First-principles data

1. an O vacancy in a stack of amorphous SiO2 between W(110) electrodes with 1.8 more O per nm², 3.8 Å from the electrode's outer plane at interface 2, in the amorphous SiO2, at a site bonded to 2 Si, 8.8×10¹³ per cm²: HSE06 (remark: one site in one model; includes a wider rearrangement of the stack; not checked against measurements) E_f at the electrode's E_F (O2 molecule reference) 5.46 eV, energy cost of moving oxygen from this site to an interstitial site deep in the electrode (negative when favourable) 6.33 eV, segregation energy of this site's O to the nearer interface (negative = segregation favored) 1.66 eV